We ran PET-OMat-S (machine-learned potential) on rhombohedral Ba₂OS (#166) ((0001) plane strained biaxially by -1%) and found that its volume is 27 Å³ per atom.
When monoclinic GaAlB₂N₄ (#8) ((001) plane strained biaxially by +2.4%) is calculated with GGA-PBEsol, the lattice constant a is 10.76 Å, the lattice constant b is 2.894 Å, the lattice constant c is 4.999 Å, the density is 4.231 g/cm³, the mean distance to the nearest neighbour is 1.681 Å and the shortest distance from N to its first shell of neighbours is 1.513 Å.
When orthorhombic Fe₂PtNi₅ (#47) ((100) plane strained biaxially by -1.2%) is calculated with GGA-PBEsol, the longest distance from Fe to its first shell of neighbours is 2.578 Å and the strain normal to the (100) plane is 1.361 %.
When rhombohedral LiOH (#160) is calculated with r²SCAN (remark: doubtful: it includes the strain energy of another functional's geometry), the energy relative to the Cmcm structure is -9.83 meV/atom.
We ran r²SCAN on monoclinic K₂CdCoF₆ (#5) and found that its net magnetic moment is 0.3 μB per atom.
When rhombohedral MgZnSn₂O₆ (#146) ((0001) plane strained biaxially by +2.4%) is calculated with GGA-PBEsol, the mean electron effective mass is 0.22 electron masses.
We ran PET-OMat-S (machine-learned potential) on tetragonal Fe₃PtPd₂ (#123) and found that its volume is 14 Å³ per atom.
We ran LAK on trigonal CdHg₂Te₃ (#156) and found that its volume is 38 Å³ per atom.